Calculated properties

## ordered Cd0.875Zn0.125S0.25Se0.75 [Pm, #6]
r2SCAN0+SOC results
calculated widest gap near the Fermi level: 2.441 eV
calculated gap between filled and empty levels: 2.441 eV